Calculated properties

Compound  Space group  Case  Theory  Remark  Surface formation energy [J/m²]  experiment
La6RuSn2  P-62m  (10-10) surface, 21.8 Å film  r2SCAN meta-GGA  -  0.87  -
CaMgIn(001) surface  #129  16.4 Å film  rVV10  doubtful: it includes the strain energy of another functional's geometry  0.57  -
V<sub>2</sub>Fe(10-10) surface  #164  14.0 Å film  r2SCAN+rVV10  -  3.65  -
CaAg<sub>2</sub>In(110) surface  #225  7.3 Å film  PET-OMAD-S (machine-learned potential)  -  0.71  -
VW<sub>2</sub>(001) surface  #139  13.9 Å film  DFT (PBEsol)  -  4.52  -
Mg2C  Fm-3m  (111) surface, 9.4 Å film  DFT (PBEsol)  -  0.96  -
CaRuCuSi<sub>2</sub>(100) surface  #119  8.0 Å film  HSE06 hybrid DFT  doubtful: it includes the strain energy of another functional's geometry  1.46  -
InVSe2  P-6m2  (11-20) surface, 6.6 Å film  HSE06 hybrid DFT  doubtful: it includes the strain energy of another functional's geometry  0.65  -
In2Sn  C2/m  (001) surface, 13.0 Å film  SevenNet-0 (machine-learned potential)  -  0.24  -
ZrCoGe(010) surface  #62  7.8 Å film  r2SCAN meta-GGA  -  2.28  -
ZnSe  P42/mnm  (101) surface, 10.4 Å film  DFT-LDA  doubtful: it includes the strain energy of another functional's geometry  0.57  ZnSe (F-43m): surface energy = 0.6 J/m² ((110) face, fracture energy, fracture experiments)
D022 NbAl<sub>3</sub>(100) surface  -  9.6 Å film  DFT (PBEsol)  -  2.20  -
In<sub>3</sub>PAs<sub>2</sub>(10-10) surface  #164  3.4 Å film  MS-B86bl  doubtful: it includes the strain energy of another functional's geometry  0.42  -
KNaGdTaO<sub>5</sub>(100) surface  #129  8.5 Å film  HISS  doubtful: it includes the strain energy of another functional's geometry  0.79  -
TiVCrMn  P4mm  (110) surface, 10.2 Å film  r2SCAN meta-GGA  doubtful: the cells may be in different spin or electronic states, so their differences needn't come from the stated change  2.94  -
CaZnAs(010) surface  #12  8.4 Å film  r2SCAN meta-GGA  -  0.70  -
Mn<sub>5</sub>Fe<sub>2</sub>Ni<sub>3</sub>(110) surface  #123  8.0 Å film  MEAM (force field)  -  1.33  -
YAgSnTe<sub>3</sub>(110) surface  #11  7.6 Å film  HISS+SOC  doubtful: it includes the strain energy of another functional's geometry  0.27  -
Ba2Sr8Mg  C2/m  (001) surface, 8.7 Å film  DFT (PBEsol)  -  0.51  -
MoPt<sub>5</sub>Cu<sub>4</sub>(101) surface  #123  5.4 Å film  optPBE-vdW  doubtful: it includes the strain energy of another functional's geometry  1.87  -
ScWO<sub>4</sub>(010) surface  #65  10.4 Å film  MS-PBEl  doubtful: it includes the strain energy of another functional's geometry  0.63  -
Ti<sub>2</sub>RuCoSi<sub>2</sub>(100) surface  #31  3.8 Å film  DFT (PBEsol)  -  2.49  -
Ti<sub>2</sub>MnFe(110) surface  #123  8.3 Å film  r2SCAN meta-GGA  doubtful  2.10  -
C14 YRu<sub>2</sub>(10-10) surface  -  4.5 Å film  MS1  doubtful: it includes the strain energy of another functional's geometry  1.95  -
Rh5Pt3  P4/mmm  (110) surface, 3.8 Å film  PET-OMAD-S (machine-learned potential)  -  2.41  -
LaScPd<sub>2</sub>(110) surface  #123  4.8 Å film  r2SCAN+SOC  -  0.87  -
Y4ScS4  I4/m  (100) surface, 8.4 Å film  PET-MAD-S 1.6 (machine-learned potential)  -  1.06  -
Sr<sub>3</sub>RhN<sub>3</sub>(0001) surface  #176  5.3 Å film  CHGNet 0.3.0 (machine-learned potential)  -  0.21  -
Mg<sub>3</sub>ZnIn(110) surface  #12  8.1 Å film  PET-OMat-S (machine-learned potential)  -  0.61  -
Cu3Au-type Pt<sub>3</sub>Sn(311) surface  -  7.2 Å film  DFT (PBEsol)  -  1.78  -
ScFeCo2Sb2  Pmn21  (010) surface, 8.2 Å film  BEEF-vdW  doubtful: it includes the strain energy of another functional's geometry  1.37  -
NbAu<sub>2</sub>(10-10) surface  #191  4.0 Å film  r2SCAN meta-GGA  -  1.80  -